compound	case	theory	remark	result
wz-GaN:Sr,Zr with 8.33% Sr and 8.33% Zr as percentages of all cation sites	zero stress, one Ga40Sr4Zr4N48 special quasirandom structure (SQS)	DFT-LDA	not checked against measurements	electromechanical coupling kt² 2.7 %
HF-mediated Zr–O bond scission in the ZrO2 model cluster Zr(OH)3-OZr(OH)3 in water	plus 4 explicit H2O, etchant conc. 1 M, route beginning with attachment of the incoming group to the metal	PBE0-D3(BJ)/SMD//B3LYP-D4	this method missed its lab check; includes the metal's uptake of water; the metal may hold too few waters; forms with a further bridge, which can be much lower, were left out	Gibbs energy of the third intermediate relative to the separated reactants (with the bond whole and a new group other than water on the metal, 25 °C) -60.3 kJ/mol; Gibbs energy of the fourth transition state relative to the separated reactants (Zr-O breaks, 25 °C) -58.5 kJ/mol; Gibbs energy of the product complex relative to the separated reactants (25 °C) -82.8 kJ/mol